First-principles data

| Formula | System | Functional | Remark | Result |
|---|---|---|---|---|
| OH-terminated α-cristobalite SiO2(101), 4.9 single SiOH/nm² | reaction O-Sb(OEt)2* + O → O-Sb(OEt)(OCHMe)* + OH (hydrogen abstraction by a radical; following O-H* + Sb(OEt)3 → O-Sb(OEt)2* + EtOH; the grafted Sb is bonded to one O of the surface), surface cell area 1.63 nm² | RPBE//r2SCAN+rVV10 | not checked against measurements | energy of reaction between isolated reactants and isolated products -0.61 eV |
| ring-opening step cyclo[CCH(O)CH2CH2CCHCHCH]* -> CHCHCCH(O)CH2CH2CCH* on the Rh(100) surface | - | r2SCAN+rVV10//rev-vdW-DF2 | not checked against measurements | ΔE_r (each adsorbed species calculated separately) -0.61 eV |